We ran r2SCAN on HSE06 geometries on the (Ga<sub>Si</sub> + S<sub>Si</sub>) complex in Si (charge 0, spin 1/2, about C3v symmetry, nucleus: Si with 4 Si at 2.36 Å, 4.5 Å from the atom with the most spin, mean of 3 alike) (remark: probably depends on the cell's size) and found that its N↑ − N↓ in the atom's Voronoi cell is 0.001 electrons. When a Zn atom (bonded to 4 O; 3.88 Å from the defect) at an O vacancy (charge +2; the missing O was bonded to 2 In and 2 Zn; nearest metals In at 2.4 Å, Zn at 2.5 Å, Zn at 2.7 Å, In at 2.8 Å and Zn at 2.9 Å) in a-InZnO (In:Zn = 1:2) is calculated with r²SCAN (remark: not checked against measurements; a learned potential made the glass; includes a lasting rearrangement of the glass; without the cell's charged background, about 0.2 eV higher per unit of positive charge; with the core hole its sign may differ), the initial-state chemical shift of the Zn 1s binding energy from its mean in the defect-free film is 0.06 eV and the change in the atom's initial-state Zn 1s binding energy on introducing the defect is 0.10 eV. When GeH<sub>4</sub> on an initially clean (110) surface of InP (not dissociated, surface concentration 0.68E14 cm-2) is calculated with r2SCAN+rVV10, the minimum H-In distance between adsorbate H and surface In is 2.30 Å and the largest change in Ge-H bond length on adsorption is 0.029 Å. We ran HSE06 on r2SCAN geometries on a Ga atom (neighbours O at 1.83, 1.83, 1.86 and 1.92 Å; nearest metal Zn at 2.90 Å; 2.47 Å from the defect) at interstitial H (charge +1; as a hydroxyl; nearest metals Ga at 2.5 Å, In at 2.6 Å, Ga at 2.6 Å, In at 2.7 Å and In at 2.8 Å) in amorphous mixed oxide of indium, gallium and zinc in the atomic proportions 3:2:1 (remark: such values missed their lab check; a learned potential made the glass) and found that its C_Q (e²qQ/h) of ⁷¹Ga is 21.1 MHz and its η<sub>Q</sub> is 0.50.